First-principles data

- Sr3CrP3 [Cmce]: r2SCAN+rVV10 mean Bader basin volume (Sr) 20.4 Å³, mean Bader basin volume (Cr) 12.2 Å³, mean Bader basin volume (P) 37.2 Å³
- B1 Eu1 Pd3 [No. 221]: r2SCAN mean Bader basin volume (Eu) 17.3 Å³, mean Bader basin volume (Pd) 18.9 Å³, mean Bader basin volume (B) 7.7 Å³
- Fe2 Mn1 Rh9 [No. 123]: r2SCAN mean Bader basin volume (Mn) 9.8 Å³, mean Bader basin volume (Fe) 9.8 Å³, mean Bader basin volume (Rh) 14.8 Å³
- Hg2Br3F [C2/m]: r2SCAN+rVV10 mean Bader basin volume (Hg) 21.9 Å³, mean Bader basin volume (Br) 35.2 Å³, mean Bader basin volume (F) 15.7 Å³
- Cl15 Mn1 Zr6 [No. 229]: r2SCAN+rVV10 mean Bader basin volume (Mn) 20.0 Å³, mean Bader basin volume (Zr) 13.2 Å³, mean Bader basin volume (Cl) 28.6 Å³
- manganese mononitride [No. 2]: r2SCAN mean Bader basin volume (Mn) 9.9 Å³, mean Bader basin volume (N) 12.7 Å³
- Al1 Mg1 Sr6 [No. 139]: r2SCAN mean Bader basin volume (Sr) 39.8 Å³, mean Bader basin volume (Mg) 55.8 Å³, mean Bader basin volume (Al) 62.2 Å³
- Bi1 Rh2 Sb1 [No. 187]: r2SCAN mean Bader basin volume (Rh) 18.4 Å³, mean Bader basin volume (Bi) 22.4 Å³, mean Bader basin volume (Sb) 21.2 Å³
- Hf1 Nb2 Ta1 [No. 123]: r2SCAN mean Bader basin volume (Hf) 17.9 Å³, mean Bader basin volume (Ta) 19.0 Å³, mean Bader basin volume (Nb) 19.7 Å³
- Ge3 La2 P1 Rh4 [No. 115]: r2SCAN mean Bader basin volume (La) 20.5 Å³, mean Bader basin volume (Rh) 19.2 Å³, mean Bader basin volume (Ge) 16.2 Å³, mean Bader basin volume (P) 16.4 Å³
- MgPd5Ga2 [I4/mmm]: r2SCAN mean Bader basin volume (Mg) 5.2 Å³, mean Bader basin volume (Pd) 17.3 Å³, mean Bader basin volume (Ga) 13.3 Å³
- Ag2 Ge1 Mn1 Te4 [No. 121]: r2SCAN+rVV10 mean Bader basin volume (Ag) 24.8 Å³, mean Bader basin volume (Mn) 17.9 Å³, mean Bader basin volume (Ge) 20.9 Å³, mean Bader basin volume (Te) 39.4 Å³
- Ni1 Si1 Sr1 [No. 14]: r2SCAN mean Bader basin volume (Sr) 19.8 Å³, mean Bader basin volume (Ni) 19.5 Å³, mean Bader basin volume (Si) 24.7 Å³
- C5H5Br2N [No. 29]: r2SCAN+rVV10 mean Bader basin volume (C) 10.4 Å³, mean Bader basin volume (H) 5.3 Å³, mean Bader basin volume (N) 12.7 Å³, mean Bader basin volume (Br) 38.3 Å³
- Ni1 Rh5 Ta2 [No. 55]: r2SCAN mean Bader basin volume (Ta) 12.2 Å³, mean Bader basin volume (Ni) 11.5 Å³, mean Bader basin volume (Rh) 15.3 Å³
- B4 Co4 Mg1 [No. 137]: r2SCAN mean Bader basin volume (Mg) 5.2 Å³, mean Bader basin volume (Co) 10.6 Å³, mean Bader basin volume (B) 8.3 Å³